Calculated properties

C2H6Cl2STe [P21, #4] by rVV10 => VRH shear modulus G 3.80 GPa, Hill-averaged Young's modulus 10.36 GPa, polycrystalline Poisson's ratio ν (Hill average) 0.364
La2Rh4CuBi3 [P-4m2] by MACE-MPA-0 (machine-learned potential) (remark: doubtful: it relaxed to a cell whose proportions differ from the given one's by over 8%) => VRH shear modulus G 18.44 GPa, Hill-averaged Young's modulus 51.90 GPa, elastic stiffness constant C11 111.8 GPa, elastic stiffness constant C12 75.19 GPa, elastic stiffness constant C13 87.61 GPa, elastic stiffness constant C33 115.1 GPa
Pt5Ni4Co [P4/mmm] by EAM (force field) => VRH shear modulus G 58.71 GPa, Hill-averaged Young's modulus 161.6 GPa, elastic stiffness constant C11 309.4 GPa, elastic stiffness constant C12 156.8 GPa, elastic stiffness constant C13 198.2 GPa, elastic stiffness constant C33 242.4 GPa
CuInBr4 [I-4, #82] by r2SCAN meta-GGA => VRH shear modulus G 6.20 GPa, Hill-averaged Young's modulus 15.42 GPa, elastic stiffness constant C11 13.76 GPa, elastic stiffness constant C12 4.91 GPa, elastic stiffness constant C13 9.66 GPa
VPtGa [Cmcm, #63] by MACE-MPA-0 (machine-learned potential) => VRH shear modulus G 42.95 GPa, Hill-averaged Young's modulus 118.5 GPa, polycrystalline Poisson's ratio ν (Hill average) 0.380, longitudinal acoustic velocity (polycrystalline average) 4.301 km/s, shear sound speed (polycrystalline) 1.893 km/s, ΘD (elastic) 260.4 K
Mg3ErTe4 [Cmmm, #65] by PET-OMat-S (machine-learned potential) => VRH shear modulus G 21.27 GPa, Hill-averaged Young's modulus 54.78 GPa, polycrystalline Poisson's ratio ν (Hill average) 0.287, longitudinal acoustic velocity (polycrystalline average) 3.566 km/s, shear sound speed (polycrystalline) 1.948 km/s, ΘD (elastic) 213.5 K
MgWSe4 [P2/c] by PET-OMAD-S (machine-learned potential) => VRH shear modulus G 18.06 GPa, Hill-averaged Young's modulus 48.81 GPa, polycrystalline Poisson's ratio ν (Hill average) 0.351, longitudinal acoustic velocity (polycrystalline average) 3.545 km/s, shear sound speed (polycrystalline) 1.696 km/s, ΘD (elastic) 199.4 K
gallium vanadate [I41/a, #88] by DFT (PBEsol) => VRH shear modulus G 25.99 GPa, Hill-averaged Young's modulus 66.02 GPa, elastic stiffness constant C11 179.8 GPa, elastic stiffness constant C12 104.2 GPa, elastic stiffness constant C13 38.20 GPa